{"compound": "a Si dangling bond (backed by two Ge and one O) near the interface of HfO2/SiO2 on Si0.75Ge0.25(001) strained to Si", "system": "0.4 Å into the Si0.75Ge0.25 from interface 4, the lower (001) face of Si0.75Ge0.25 against SiO2, total charge 0, reaction: Si• + HF → Si-F + H", "method": "HSE06", "remark": "one path at one site in one model; the released atom ends up bonded, not free; an end point may not be fully relaxed; more than one step, with one saddle converged; not checked against measurements", "apparent reaction barrier measured from the isolated neutral dangling bond and gaseous HF [eV]": 0.89}